Calculated properties

Crystal  Case  Method  Remark  Interatomic distance from the attacked Si center to the leaving-group O [Å]  Distance between the attacked Si and the Cl of the molecule [Å]  Separation of the migrating hydrogen from the molecule-derived chlorine [Å]  O···H distance (leaving atom to transferred atom) [Å]
Si$_{40}$O$_{40}$N$_{18}$C$_{10}$H$_{14}$ model of amorphous SiOCN with 11 at.% hydrogen  reaction Si-O + HCl → Si-Cl + H-O of one molecule with one Si-O bond, at one 1.66 Å bond picked as typical, with the attacked Si bonded to 2 O, 1 N and 1 C, and the leaving O to 2 Si at an angle of 120° to the bond, in the product  r²SCAN+rVV10  the glass is a bond-switching model  3.03  2.09  2.54  0.96